Computed values

tetragonal Pb$_{2}$ZrTiO$_{6}$ (110) [perovskite (100)] with a cubic SiGe (110) overlayer; r2SCAN+rVV10 with HSE06 band edges; barrier height for holes going from SiGe to Pb$_{2}$ZrTiO$_{6}$ 2.65 eV